Relaxed structures from a DFT study of an As vacancy near the interface of Al2O3 on In0.5Ga0.5As(110)

They can include metastable forms and reference structures, such as a clean host or a free molecule. Learned potentials proposed many of the starting structures, and made any amorphous part.

A periodic cell (Al60As53Ga30H4In24O90, charge -4, net moment 1 μB), relaxed in r2SCAN:
261
Lattice="11.849 0 0 0 12.4576 0 0.4713 -0.3127 30.4117" pbc="T T T"
As 1.611 8.429 0.213
As 7.344 8.479 0.169
As 1.687 4.364 0.284
Ga 9.333 2.453 0.419
As 7.565 4.316 0.404
As 7.893 0.118 0.645
As 1.795 0.277 0.582
Ga 3.114 6.425 0.569
Ga 8.746 6.543 0.574
Ga 8.93 10.274 0.601
Ga 2.757 10.441 0.889
Ga 2.96 2.455 0.982
H 8.792 0.31 1.846
In 0.21 8.409 2.445
In 0.237 4.334 2.498
As 10.361 6.374 2.494
In 6.076 8.429 2.478
In 6.054 0.116 2.551
In 0.068 0.212 2.598
In 6.089 4.396 2.571
As 4.451 10.508 2.638
As 10.439 10.473 2.57
As 10.397 2.333 2.686
As 4.428 6.407 2.661
As 4.563 2.27 2.768
Ga 9.048 6.399 4.634
As 1.699 8.449 4.631
As 7.658 8.472 4.596
Ga 9.028 10.549 4.64
As 1.708 0.166 4.673
As 7.637 0.168 4.675
Ga 9.031 2.258 4.731
As 1.708 4.34 4.71
As 7.663 4.334 4.67
Ga 3.107 6.398 4.717
Ga 3.062 10.533 4.71
Ga 3.075 2.259 4.789
As 4.467 6.39 6.749
As 10.37 6.38 6.731
In 6.069 8.466 6.706
In 11.949 8.474 6.723
As 4.46 10.546 6.743
As 10.353 10.564 6.732
In 0.128 0.172 6.776
In 6.065 0.183 6.796
As 10.365 2.236 6.812
In 0.129 4.306 6.842
In 6.063 4.31 6.767
As 4.431 2.246 6.862
Ga 3.078 6.348 8.786
Ga 9.019 6.363 8.835
As 1.694 8.442 8.795
As 7.666 8.459 8.785
Ga 3.06 10.516 8.801
Ga 8.961 10.578 8.809
As 1.707 0.148 8.861
As 7.61 0.216 8.918
Ga 9.073 2.259 8.939
As 7.632 4.29 8.865
Ga 3.044 2.264 8.965
As 1.659 4.321 8.987
As 4.445 6.359 10.806
As 4.478 10.498 10.812
In 11.923 0.21 10.944
In 5.983 4.248 10.94
As 10.406 6.32 10.883
In 6.058 8.399 10.862
In 11.9 8.48 10.875
As 10.319 10.567 10.855
In 5.922 0.22 10.993
As 10.517 2.424 10.959
As 4.246 2.267 11.144
In 0.529 4.573 11.483
Ga 2.756 6.161 12.63
Ga 9.017 2.137 12.912
As 1.731 8.423 12.874
Ga 3.137 10.438 12.871
Ga 8.865 10.447 12.868
As 1.728 -0.011 12.977
As 7.578 0.108 13.019
As 7.602 4.212 13.011
Ga 9.052 6.264 12.958
As 7.604 8.297 12.971
Ga 2.805 2.211 13.382
In 0.667 3.781 14.498
As 4.193 6.149 14.793
In 11.785 -0.143 14.879
As 10.498 2.1 14.879
As 10.64 5.986 14.871
In 11.936 8.278 14.91
As 10.235 10.247 14.869
As 4.58 10.415 14.873
In 5.915 8.169 15.01
In 5.903 4.15 15.062
As 4.492 1.973 15.248
In 6.277 -0.009 15.345
Ga 2.58 6.408 16.652
Ga 3.016 10.309 16.728
As 1.588 -0.113 16.92
As 7.879 3.904 16.865
Ga 9.13 6.015 16.858
Ga 8.936 10.233 16.948
Ga 9.48 1.862 17.093
Ga 2.824 1.993 17.056
As 7.588 8.03 17.116
As 1.387 8.467 17.131
As 1.453 4.18 17.154
As 7.875 -0.018 17.454
H 3.997 10.436 17.98
H 7.233 4.057 18.223
O 3.586 6.553 18.285
O 10.326 9.877 18.339
O 10.689 2.637 18.383
O 10.005 5.429 18.759
O 3.42 1.359 18.906
Al 11.295 4.233 18.873
O 10.464 0.313 19.141
O 5.039 3.991 19.112
Al 2.112 0.051 19.277
Al 11.028 11.212 19.252
Al 3.827 5.197 19.359
Al 3.878 7.77 19.531
O 5.219 8.91 19.487
Al 7.071 8.34 19.609
O 8.778 7.532 19.779
Al 9.75 8.987 19.774
O 8.071 9.761 19.848
O 0.846 11.071 19.757
Al 11.124 1.696 19.952
Al 4.09 2.588 19.973
O 6.307 11.499 19.997
O 1.101 1.291 20.219
O 2.831 3.977 20.181
Al 9.052 5.905 20.176
Al 4.923 10.511 20.227
O 5.971 2.188 20.344
O 3.26 11.206 20.252
Al 6.284 3.91 20.387
O 0.886 5.722 20.422
O 2.356 8.338 20.354
O 7.403 5.267 20.507
O 4.555 6.429 20.474
O 11.061 3.537 20.606
Al 1.955 10.068 20.632
O 11.243 8.396 20.746
Al 6.354 0.571 20.758
O 10.114 10.637 20.829
Al 0.858 7.37 20.936
Al 8.203 11.109 20.912
O 8.067 0.425 21.173
Al 1.736 4.561 21.436
O 6.765 7.838 21.401
Al 5.947 6.238 21.587
O 10.587 1.171 21.724
Al 1.914 1.72 21.721
O 3.62 2.067 21.671
O 9.922 5.849 21.774
O 5.459 4.434 21.876
O 5.231 0.266 22.035
Al 11.177 9.85 22.046
O 5.087 10.001 21.972
Al 10.37 4.126 22.142
O 1.145 9.8 22.178
Al 8.899 1.381 22.351
O 1.215 3.138 22.447
O 8.905 3.168 22.585
Al 6.561 9.18 22.564
O 7.798 10.491 22.558
O 2.669 5.347 22.712
O 0.604 7.032 22.735
O 1.416 0.421 22.804
Al 10.656 7.099 22.929
Al 11.501 0.357 22.985
Al 4.946 1.85 22.974
Al 4.735 11.396 23.059
O 5.193 6.489 23.154
O 10.368 8.813 23.24
O 6.7 2.019 23.305
Al 4.359 4.898 23.339
O 11.069 11.188 23.349
O 11.263 4.303 23.64
O 3.106 10.983 23.605
Al 1.973 9.646 23.776
O 8.955 0.436 23.894
Al 1.985 6.542 23.896
O 2.903 8.132 23.876
Al 7.666 3.291 23.99
O 4.382 3.284 24.081
O 4.219 0.685 24.247
Al 0.627 2.896 24.227
O 6.173 8.585 24.172
O 6.06 11.387 24.219
Al 7.83 11.477 24.249
Al 2.436 0.2 24.308
O 11.305 1.515 24.307
Al 4.532 7.543 24.384
O 10.104 6.551 24.506
O 6.917 4.665 24.64
Al 10.708 10.014 24.656
O 2.099 1.982 24.832
O 3.604 5.902 24.891
O 0.605 9.445 24.902
O 8.907 10.271 25.054
Al 9.801 1.379 25.199
Al 11.262 5.207 25.186
O 8.806 2.837 25.324
O 0.923 6.26 25.358
Al 5.507 0.074 25.52
Al 3.656 2.524 25.51
O 1.847 11.868 25.701
O 12.123 3.698 25.798
Al 6.544 8.333 25.878
O 7.3 0.037 25.969
Al 9.274 6.912 26.027
O 7.522 6.859 26.08
O 4.858 7.943 26.127
Al 6.802 5.174 26.282
O 4.853 1.543 26.476
O 4.63 11.246 26.46
Al 3.739 5.397 26.595
O 10.87 10.378 26.557
O 2.943 3.78 26.678
O 10.235 5.599 26.673
Al 0.784 9.713 26.7
O 2.571 9.47 26.76
Al 8.861 9.988 26.815
O 10 1.338 26.934
O 7.045 9.657 26.924
Al 2.881 11.271 26.949
Al 8.858 2.897 27.145
O 5.32 5.224 27.088
Al 1.171 6.635 27.104
O 9.464 8.291 27.121
Al 1.266 3.512 27.251
O 2.884 6.752 27.423
O 7.624 4.158 27.479
O 12.13 8.086 27.518
Al 3.735 8.354 27.454
Al 7.729 0.156 27.698
Al 5.659 10.511 27.735
O 0.692 5.123 27.939
O 8.975 11.361 27.933
O 1.015 11.02 27.99
O 3.125 0.184 28.141
O 0.864 2.012 28.1
Al 4.753 0.983 28.191
O 7.809 1.835 28.179
O 10.248 3.478 28.172
Al 10.786 5.117 28.276
Al 10.867 11.133 28.268
O 6.101 12.125 28.388
Al 10.923 1.799 28.515
Al 10.633 8.124 28.519
O 4.655 9.364 28.52
Al 1.339 0.251 28.718
Al 6.762 3.176 28.834
O 11.349 0.158 29.021
O 5.243 2.351 29.139
O 10.412 6.515 29.274
O 10.563 9.687 29.324
H 4.654 6.115 29.83

A periodic cell (Al60As53Ga30H4In24O90, charge -4, net moment 1 μB), relaxed in r2SCAN:
261
Lattice="11.849 0 0 0 12.4576 0 0.4713 -0.3127 30.4117" pbc="T T T"
As 1.578 4.203 0.224
As 1.551 8.347 0.212
As 7.294 8.424 0.164
As 1.588 0.095 0.327
As 7.55 4.404 0.475
Ga 2.997 6.293 0.549
Ga 8.777 6.576 0.644
As 7.772 0.062 0.726
Ga 9.059 2.368 0.66
Ga 8.856 10.204 0.683
Ga 2.654 10.407 0.884
Ga 2.712 2.19 0.953
H 8.657 0.166 1.95
In 0.146 4.244 2.446
In 0.043 0.07 2.479
As 10.328 6.314 2.547
In 0.161 8.342 2.454
In 5.984 8.332 2.464
In 5.894 0.031 2.601
In 5.951 4.311 2.579
As 4.347 10.396 2.639
As 10.354 10.381 2.625
As 4.408 2.18 2.692
As 10.373 2.198 2.74
As 4.306 6.323 2.655
As 1.605 0.062 4.63
As 1.617 4.238 4.65
Ga 8.948 6.296 4.649
As 1.612 8.352 4.649
As 7.547 8.357 4.596
As 7.527 0.057 4.681
Ga 8.928 2.135 4.739
As 7.564 4.22 4.653
Ga 3.008 6.298 4.736
Ga 2.961 10.435 4.708
Ga 8.919 10.435 4.67
Ga 2.977 2.152 4.753
In 11.88 0.052 6.745
As 10.268 6.27 6.735
In 5.949 8.351 6.705
In 11.86 8.356 6.738
As 4.341 10.423 6.733
As 10.258 10.438 6.743
In 5.928 0.048 6.778
As 4.336 2.137 6.819
As 10.268 2.121 6.797
In 5.961 4.204 6.759
In 11.882 4.196 6.767
As 4.353 6.272 6.787
As 1.632 0.038 8.822
Ga 8.866 2.083 8.843
Ga 8.877 6.282 8.815
As 1.616 8.339 8.808
As 7.51 8.346 8.799
Ga 2.992 10.412 8.822
Ga 8.879 10.428 8.823
As 7.486 0.031 8.865
Ga 2.97 2.144 8.931
As 1.566 4.194 8.891
As 7.522 4.184 8.855
Ga 2.975 6.244 8.863
As 10.234 2.087 10.845
As 10.238 6.265 10.847
As 4.422 10.403 10.828
As 10.274 10.417 10.848
In 11.887 0.048 10.924
In 5.921 8.25 10.918
In 11.873 8.323 10.919
In 5.916 0.104 11.004
In 5.918 4.167 10.97
In 11.813 4.172 11.041
As 4.265 6.209 10.953
As 4.249 2.132 11.065
As 1.687 8.362 12.941
Ga 3.087 10.368 12.892
Ga 8.83 10.426 12.866
As 1.69 -0.097 12.965
Ga 9.027 2.117 13.022
As 7.57 4.172 13.022
Ga 2.785 6.15 13.027
Ga 9.001 6.241 13.024
As 7.566 8.286 12.964
As 7.558 0.088 13.055
Ga 2.885 2.052 13.271
In 1.171 4.049 13.505
As 10.765 2.414 14.781
As 10.231 10.344 14.847
In 11.733 0.01 14.864
As 10.652 5.969 14.864
As 4.37 6.229 14.939
In 11.836 8.304 14.944
As 4.545 10.449 14.907
In 5.918 4.11 15.107
In 5.973 8.267 15.063
As 4.47 1.954 15.246
In 6.275 0.015 15.396
Ga 2.626 6.51 16.634
Ga 2.953 10.348 16.746
Ga 9.133 6.073 16.797
As 1.53 -0.054 16.939
As 7.925 3.936 16.896
Ga 8.958 10.31 16.926
Ga 9.661 2.019 16.981
Ga 2.768 2.065 17.039
As 7.641 8.09 17.122
As 1.343 8.495 17.136
As 7.998 0.109 17.432
As 1.704 4.317 17.488
H 3.919 10.453 18.016
O 3.677 6.662 18.236
H 7.318 3.997 18.286
O 10.373 9.933 18.29
O 10.851 2.715 18.384
O 10.046 5.465 18.828
O 3.432 1.36 18.93
Al 11.386 4.327 18.972
O 4.942 3.981 19.09
Al 3.594 5.12 19.146
O 10.451 0.375 19.2
Al 11.044 11.277 19.205
Al 2.134 0.088 19.282
Al 3.923 7.739 19.569
Al 7.087 8.366 19.571
O 5.206 8.954 19.561
Al 9.785 9.03 19.713
O 8.084 9.803 19.678
O 0.845 11.096 19.742
Al 11.183 1.753 19.936
O 8.809 7.588 19.868
Al 4.046 2.603 20.008
O 6.308 11.515 20.018
Al 9.042 5.937 20.19
O 1.124 1.289 20.279
Al 6.216 3.982 20.315
Al 4.901 10.55 20.287
O 3.249 11.23 20.286
O 5.968 2.249 20.402
O 2.843 3.953 20.353
O 2.368 8.308 20.366
O 7.364 5.322 20.473
O 0.821 5.669 20.487
O 4.494 6.345 20.464
Al 1.953 10.043 20.54
Al 6.369 0.623 20.717
O 10.985 3.535 20.681
O 11.332 8.455 20.687
Al 8.168 11.139 20.739
O 10.105 10.639 20.78
Al 0.867 7.346 20.924
O 8.087 0.454 21.125
O 6.711 7.86 21.35
Al 1.718 4.548 21.528
Al 5.913 6.242 21.534
O 10.714 1.18 21.748
O 3.593 2.002 21.703
Al 1.888 1.72 21.789
O 9.864 5.856 21.842
O 5.499 4.416 21.912
Al 11.223 9.872 21.972
O 5.354 0.345 22.084
O 5.033 10.123 22.078
Al 9.046 1.348 22.242
Al 10.266 4.123 22.198
O 1.233 9.891 22.157
O 7.798 10.405 22.371
O 1.171 3.123 22.548
Al 6.494 9.169 22.503
O 8.782 3.086 22.607
O 0.615 7.043 22.749
O 2.654 5.352 22.782
O 1.447 0.435 22.975
Al 4.881 1.894 22.99
Al 10.663 7.082 22.969
Al 11.502 0.361 23.084
O 5.212 6.528 23.13
O 10.45 8.811 23.185
Al 4.822 11.537 23.218
Al 4.374 4.945 23.318
O 11.077 11.173 23.302
O 8.969 0.372 23.729
O 11.157 4.31 23.708
Al 2.015 9.589 23.711
O 2.937 8.106 23.837
O 6.499 1.903 23.91
Al 1.999 6.554 23.93
Al 8.002 11.305 23.913
O 4.322 3.34 24.05
O 4.143 0.651 24.149
Al 7.637 3.249 24.103
O 6.183 8.659 24.15
O 3.265 10.811 24.121
O 6.312 11.612 24.2
Al 0.498 2.917 24.301
O 11.22 1.474 24.422
Al 4.574 7.563 24.387
Al 2.397 0.507 24.482
O 10.159 6.636 24.601
Al 10.758 9.97 24.597
O 6.936 4.69 24.656
O 3.67 5.958 24.933
O 0.73 9.589 24.896
O 8.908 10.21 24.945
O 2.106 2.175 24.97
Al 11.267 5.265 25.247
Al 6.054 0.601 25.28
Al 9.52 1.218 25.259
O 8.857 2.874 25.352
O 0.949 6.321 25.4
Al 3.73 2.729 25.584
O 12.125 3.779 25.85
Al 6.6 8.445 25.866
O 2.109 -0.264 26.028
O 7.755 0.44 25.993
Al 3.376 10.965 25.958
O 7.563 6.945 26.051
Al 9.315 6.96 26.135
O 4.885 8.079 26.11
O 5.045 1.735 26.339
Al 6.882 5.252 26.285
O 4.982 11.405 26.3
O 10.823 10.257 26.384
Al 3.829 5.536 26.658
O 2.596 9.595 26.748
Al 0.731 9.827 26.739
O 3.02 3.923 26.75
O 10.246 5.591 26.754
Al 9.005 10.033 26.765
O 10.083 1.378 26.92
O 7.169 9.749 26.895
O 5.418 5.351 27.117
Al 1.226 6.731 27.144
Al 9.02 2.993 27.171
Al 1.338 3.587 27.252
O 9.486 8.304 27.252
O 2.944 6.89 27.446
O 7.783 4.276 27.474
Al 3.801 8.487 27.489
O 12.182 8.183 27.565
Al 5.808 10.677 27.682
Al 1.787 0.229 27.849
Al 7.984 0.307 27.766
O 0.972 1.905 27.814
O 0.667 11.244 27.922
O 9.103 11.388 27.936
O 0.77 5.2 27.956
Al 4.992 1.143 28.088
O 3.439 0.447 28.234
O 6.326 -0.18 28.299
Al 11.106 1.762 28.323
O 8.038 1.976 28.301
O 10.439 3.451 28.313
Al 10.879 5.149 28.36
O 4.786 9.514 28.451
Al 10.688 8.185 28.609
Al 10.829 11.323 28.634
Al 6.936 3.319 28.841
O 5.426 2.534 29.002
O 10.488 6.552 29.341
O 10.951 0.424 29.362
O 10.586 9.734 29.457
H 4.546 5.981 29.816

A periodic cell (Al60As53Ga30H4In24O90, charge -3), relaxed in r2SCAN:
261
Lattice="11.849 0 0 0 12.4576 0 0.4713 -0.3127 30.4117" pbc="T T T"
As 1.625 4.115 0.11
As 1.591 8.232 0.18
As 7.352 8.277 0.15
As 1.598 12.422 0.307
As 7.809 4.177 0.443
Ga 3.059 6.187 0.474
Ga 9.059 1.929 0.645
Ga 8.892 6.479 0.66
Ga 8.92 10.054 0.71
Ga 2.726 2.08 0.838
Ga 2.715 10.289 0.811
As 7.708 12.302 0.782
H 8.502 12.319 2.072
In 0.192 4.126 2.329
In 0.243 8.22 2.444
In 6.032 8.208 2.445
In 6.077 4.166 2.497
In 0.129 12.349 2.501
As 10.453 2.029 2.629
As 4.422 2.108 2.58
As 4.393 6.166 2.563
As 10.408 6.2 2.555
As 4.367 10.246 2.607
As 10.402 10.236 2.638
In 5.81 12.388 2.693
As 1.644 4.099 4.535
As 7.609 4.086 4.617
Ga 8.981 6.169 4.635
As 1.684 8.2 4.627
As 7.571 8.221 4.58
As 1.679 12.376 4.619
Ga 3.019 2.034 4.664
Ga 8.952 1.996 4.659
Ga 3.078 6.134 4.656
Ga 3.02 10.283 4.71
Ga 8.942 10.29 4.665
As 7.55 12.375 4.67
In 11.898 4.065 6.641
As 4.373 1.993 6.711
As 10.299 1.975 6.716
In 5.997 4.053 6.728
As 4.385 6.122 6.726
As 10.299 6.14 6.706
In 5.98 8.201 6.704
In 11.89 8.222 6.697
As 4.379 10.28 6.75
As 10.296 10.314 6.714
In 11.924 12.375 6.719
In 5.964 12.371 6.788
As 1.602 4.04 8.717
As 1.633 -0.08 8.801
Ga 8.905 1.935 8.811
Ga 3.046 2.01 8.839
As 7.574 4.031 8.81
Ga 2.973 6.115 8.792
Ga 8.929 6.112 8.812
As 1.614 8.206 8.78
As 7.593 8.214 8.762
Ga 2.981 10.294 8.833
Ga 8.909 10.31 8.795
As 7.491 12.36 8.89
As 4.454 6.148 10.756
In 5.983 8.24 10.845
As 10.239 1.883 10.868
In 5.879 3.933 10.851
In 11.91 3.906 10.886
As 10.275 6.023 10.873
In 11.839 8.149 10.877
As 4.369 10.297 10.87
As 10.246 10.255 10.852
In 5.776 0.07 10.962
As 4.086 2.065 11.035
In 11.933 12.293 10.97
Ga 3.105 6.093 12.812
As 1.845 0.049 12.892
Ga 1.634 4.21 12.884
Ga 8.836 6.004 12.93
As 1.687 8.159 12.874
Ga 2.936 10.316 12.928
Ga 8.761 10.292 12.862
Ga 8.84 1.915 12.96
As 7.41 3.966 13.019
As 7.508 8.13 12.977
As 7.377 -0.1 13.057
In 11.856 12.22 14.66
In 11.738 8.112 14.782
As 10.196 10.204 14.821
As 10.389 1.894 14.929
As 10.333 5.915 14.904
In 0.247 3.861 15.005
As 4.297 6.085 14.992
As 4.389 10.26 15.029
As 4.137 1.862 15.079
In 5.918 8.133 15.105
In 5.76 3.888 15.164
In 6.008 -0.009 15.417
Ga 2.484 6.285 16.677
Ga 2.684 9.855 16.755
As 7.803 3.823 16.944
Ga 8.927 10.24 16.938
Ga 8.971 5.987 16.952
As 1.507 12.126 16.974
Ga 9.349 1.782 17.13
Ga 2.79 1.982 17.084
As 0.992 8.128 17.084
As 7.586 8.039 17.182
As 7.745 -0.077 17.443
As 1.362 4.098 17.419
H 3.461 9.434 18.203
O 10.443 9.992 18.227
O 3.517 6.652 18.261
H 7.246 3.817 18.363
O 10.529 2.63 18.469
Al 11.488 11.39 18.516
O 9.911 5.491 18.816
O 3.45 1.44 18.938
Al 11.137 4.229 18.952
O 10.57 0.235 19.086
O 5.005 4.126 19.11
Al 2.207 0.114 19.325
Al 3.822 5.372 19.398
Al 3.9 8.009 19.357
Al 7.155 8.528 19.614
O 5.307 9.106 19.59
O 8.117 9.982 19.601
O 0.902 11.14 19.739
Al 9.863 9.276 19.76
Al 11.15 1.64 19.908
O 8.904 7.782 19.898
Al 4.073 2.736 19.977
O 6.325 11.619 20.099
O 1.143 1.337 20.247
Al 9.057 6.125 20.229
O 2.857 4.131 20.254
Al 6.294 4.097 20.336
O 3.314 11.297 20.255
O 5.981 2.367 20.434
O 4.601 6.639 20.397
O 2.394 8.412 20.371
Al 4.963 10.637 20.4
O 7.392 5.482 20.506
O 0.85 5.817 20.521
Al 1.989 10.124 20.579
O 10.987 3.609 20.675
O 11.399 8.609 20.719
Al 6.393 0.73 20.753
Al 8.254 11.236 20.778
Al 0.902 7.478 20.942
O 9.999 10.676 20.961
O 8.119 0.588 21.103
O 6.797 8.015 21.401
Al 1.729 4.675 21.495
Al 5.958 6.423 21.533
O 10.722 1.216 21.692
O 3.594 2.161 21.661
Al 1.893 1.823 21.757
O 5.477 4.594 21.866
O 9.905 5.986 21.852
Al 11.235 10.001 21.996
O 5.348 0.469 22.11
Al 9.073 1.463 22.231
Al 10.314 4.252 22.179
O 1.27 10.034 22.194
O 5.024 10.229 22.176
O 7.755 10.555 22.42
O 1.194 3.237 22.505
O 8.83 3.206 22.599
Al 6.513 9.29 22.569
O 2.68 5.471 22.762
O 0.651 7.181 22.782
O 1.478 0.548 22.952
Al 4.876 2.032 22.963
Al 10.703 7.212 22.99
Al 11.537 0.457 23.052
O 5.223 6.681 23.123
O 10.497 8.928 23.244
Al 4.392 5.091 23.313
Al 4.836 11.676 23.279
O 11.124 11.294 23.365
O 8.979 0.496 23.72
O 11.204 4.429 23.697
Al 2.018 9.712 23.744
O 6.531 2.067 23.873
Al 2.024 6.676 23.93
O 2.959 8.242 23.886
Al 8.007 11.432 23.949
O 4.344 3.472 24.027
Al 7.697 3.394 24.082
O 4.152 0.81 24.156
O 6.205 8.775 24.212
O 3.236 10.98 24.16
Al 0.535 3.037 24.277
O 6.317 11.775 24.266
O 11.24 1.608 24.356
Al 4.597 7.694 24.416
Al 2.413 0.58 24.477
O 6.986 4.822 24.648
O 10.18 6.734 24.613
Al 10.779 10.084 24.628
O 3.698 6.074 24.925
O 2.118 2.266 24.951
O 0.766 9.729 24.96
O 8.911 10.344 24.985
Al 6.146 0.832 25.229
Al 9.582 1.343 25.219
Al 11.296 5.371 25.246
O 8.9 2.991 25.341
O 0.977 6.426 25.411
Al 3.747 2.821 25.546
O 12.15 3.874 25.849
Al 6.611 8.551 25.927
O 7.797 0.583 25.979
Al 3.343 11.045 25.999
O 2.109 -0.147 26.061
O 7.582 7.051 26.085
Al 9.337 7.062 26.146
O 4.885 8.205 26.156
O 5.082 1.842 26.325
Al 6.909 5.355 26.289
O 10.82 10.336 26.407
O 4.939 11.4 26.371
Al 3.85 5.642 26.649
O 3.053 4.018 26.725
O 10.261 5.678 26.758
Al 0.702 9.967 26.8
Al 9.031 10.133 26.802
O 10.16 1.477 26.873
O 2.563 9.732 26.877
O 7.194 9.847 26.967
O 5.439 5.458 27.102
Al 9.05 3.09 27.151
Al 1.38 3.7 27.248
Al 1.244 6.848 27.153
O 9.499 8.394 27.287
O 2.962 6.988 27.449
O 7.797 4.348 27.474
Al 3.801 8.593 27.546
O 12.195 8.296 27.598
Al 7.966 0.387 27.737
Al 5.796 10.742 27.738
Al 1.809 0.359 27.831
O 0.993 2.008 27.816
O 0.799 5.301 27.953
O 0.545 11.492 27.964
O 9.123 11.517 27.976
Al 5.014 1.246 28.072
O 6.33 -0.089 28.298
O 3.439 0.618 28.273
Al 11.139 1.895 28.257
O 8.106 2.036 28.282
O 10.456 3.544 28.329
Al 10.913 5.243 28.352
Al 10.707 8.276 28.629
O 4.804 9.571 28.552
Al 7.003 3.368 28.843
Al 10.769 11.513 28.788
O 5.483 2.618 28.993
O 10.544 6.63 29.354
O 10.733 0.738 29.501
O 10.607 9.842 29.485
H 4.592 5.89 29.728
